Computed values

[r²SCAN + transition-state theory with r²SCAN vibrations] the Si adatom on Si/W-terminated C11b WSi2(103), ideal cut (remark: this method missed its lab check on pure metals' adatoms; this ideal face wouldn't be stable in equilibrium): log₁₀(D_∥ / cm² s⁻¹) of the defect at 300 °C, parallel to [010] = -6.9